Simulation summary

With r²SCAN, we obtain for a Zn atom (bonded to 4 O; 3.71 Å from the defect) at an O vacancy holding two H (charge 0; as two H on metals; the missing O was bonded to 3 Zn; nearest metals Zn at 1.6 Å, Zn at 2.1 Å, Zn at 2.3 Å, Zn at 3.1 Å and In at 3.7 Å) in amorphous phase of InGaZnO₄ (270 K/ps quench) (remark: such values missed their lab check; a learned potential made the glass) a ⁶⁷Zn NMR quadrupolar coupling parameter C_Q of -25.8 MHz and a ηQ of 0.76.